* (101) face of alpha-cristobalite SiO2 carrying 4.9 hydroxyls per square nanometre as single silanols, Si atom (in C3H9ClSbSiTe; bonded to 3 C and Te) of the adsorbed product of the step O-SbCl2* + Te(SiMe3)2 → O-SbCl(Te(SiMe3))* + SiMe3Cl (earlier: SbCl3 binds at O-H and loses Cl as HCl), coverage 0.61 per nm²: r2SCAN ΔSCF on r2SCAN+rVV10 geometries (remark: its lab check passed, but had no case like this; the product may have lower forms) initial-state part of BE(Si 2p3/2) − BE(substrate Si 2p3/2) -1.92 eV
* pristine GaN(10-10), Si atom (bonded to 2 H and 2 I) of intact adsorbed SiH2I2, coverage 1.01 per nm²: r2SCAN ΔSCF on r2SCAN+rVV10 geometries (remark: not checked against measurements; at best metastable, as a reacted form is lower) initial-state effect on the Si 2p3/2 XPS shift from Si bound to 2 H and 2 I in the free SiH2I2 molecule 1.04 eV
* clean (0001) surface of hexagonal La2O3, Si atom (in C3H9Si; bonded to 3 C, and to O of the surface) of reacted SiMe3Cl (split into C3H9Si (on O) and Cl (on La)), coverage 0.83 per nm²: r2SCAN ΔSCF on r2SCAN+rVV10 geometries (remark: not checked against measurements; other products may be lower) ΔBE_initial(Si 2p3/2) vs. Si bonded to 3 C and Cl in gas-phase SiMe3Cl -0.42 eV